Ca3Hf2N4 (No. 164) by DFT (r2SCAN) -> volume 15 Å³/atom
PbV4O9 (No. 85) by r2SCAN+U -> volume 13 Å³/atom